Simulation summary

## interstitial H in the HfO2/Ge(001) interface region, 1.2 Å into the Ge from interface 2, the lower (001) face of Ge against HfO2, bonded to 1 O at charge +1, bonded to 1 O at charge -1
r2SCAN results
remark: one site in one model; one charge is only metastable; includes a wider rearrangement of the stack; its depth differs with its charge; the same calculation in HSE06 missed its lab check
E_t − E_v (+1/0), Ge: 0.61 eV

## interstitial H in the Al2O3/Ge(001) interface region, 2.2 Å into the Ge from interface 2, the lower (001) face of Ge against Al2O3, bonded to 1 O at charge +1, bonded to 1 Ge at charge -1
TASK results
remark: one site in one model; one charge is only metastable; its depth differs with its charge; the same calculation in HSE06 missed its lab check
E_t − E_v (+1/0), Ge: 1.44 eV
E_t − E_v (+1/-1), Ge: 0.89 eV

## interstitial H in the GeO2/Ge(001) interface region, on the a-GeO2 side, 0.3 Å from interface 1, bonds: 1 O at charge +1, 1 Ge at charge -1
HSE06 results
remark: one site in one model; one charge is only metastable; includes a wider rearrangement of the stack; the H stays a proton, with its electrons on the stack's own atoms; not converged with the cell's size; this method missed its lab check
E_t − E_v (+1/0), Ge: 1.20 eV
CTL (+1/0) depth below the Ge CBM: -0.54 eV
(+1/0) charge transition level above the VBM of amorphous GeO2: 4.75 eV
depth of the (+1/0) defect level below the conduction band edge of amorphous GeO2: 0.44 eV
E_t − E_v (0/-1), Ge: -0.09 eV
CTL (0/-1) depth below the Ge CBM: 0.75 eV